DFT results

* tetragonal HfCa4N4 [I-42m]: r²SCANh theoretical least direct gap 2.26 eV, theoretical band gap with spin-orbit coupling 1.72 eV, density 3.42 g/cm³, energy above competing phases 323 meV/atom
* monoclinic yttrium cyanamide [C2/m], (110) slab: r²SCAN ionization potential 6.5 eV
* scheelite-type barium tungsten oxide [I41/a]: r²SCAN theoretical least direct gap 5.28 eV
* monoclinic Bi3Y7O10Cl10 [Pm]: a fit to the RPA's screening (on r²SCAN's bands) inverse range of the screening 1.34 Å⁻¹
* tetragonal Zn5O10P2 [I-42d]: HSE theoretical least direct gap 4.42 eV
* rhombohedral AgFeCO6Se [R3]: r²SCAN+U+rVV10 formation energy -1.2 eV/atom
* trigonal VTa2C3 [P-3m1]: r²SCAN volume 10 Å³/atom
* trigonal Al2Zn [P-3m1]: r²SCAN bulk modulus 91 GPa
* triclinic Na3Ge3TaSi2O14 [P1]: r²SCAN depth of the self-trapped hole's level 2.58 eV, hole self-trapping energy 1.04 eV
* orthorhombic lanthanum nickel dicarbide [Amm2], (102) slab, spin-restricted: GGA-PBEsol surface energy 1.3 J/m2
* CsPt2Sn [Pmmn]: r²SCAN magnetic moment 0.0 μB/atom
* hexagonal V3Hf2Si [P63/mmc], (10-10) slab: r²SCAN surface energy 2.2 J/m2
* monoclinic BeZnSi2N4 [Pc]: HSE theoretical band gap 6.0 eV
* triclinic AuRh15B16O48 [P-1]: B3LYP volume 9 Å³/atom
* cubic Ni25Ta4 [I-43m]: r²SCAN volume 11 Å³/atom
* hexagonal Cu2BaSi [P63/mmc], (11-24) slab: r²SCAN work function 2.9 eV